Computed values

Task: estimate the HSE06 result for a Ru-for-Rh substitution (Ru<sub>Rh</sub>) in Nb<sub>2</sub>Mn<sub>3</sub>Rh in P6<sub>3</sub>/mmc (1 out of 6).
Answer: electronic density of states near the Fermi level (within about 0.4 eV) 0.603 states/eV per atom

Task: estimate the HSE06 result for a (101)-oriented film of Ti<sub>2</sub>Ni (≈14-Å-thick layer, film plane {310} in the underlying cubic frame).
Answer: calculated electronic band gap 0.00 eV

Task: estimate the r2SCAN result for Ti<sub>4</sub>CP<sub>2</sub>N in P-3m1.
Answer: electronic density of states near the Fermi level (within about 0.4 eV) 0.407 states/eV per atom

Q: What does r2SCAN give for Y<sub>2</sub>Sc<sub>3</sub>SiTe<sub>5</sub> in C2/m?
A: The volume per atom is 28.7 Å3/atom.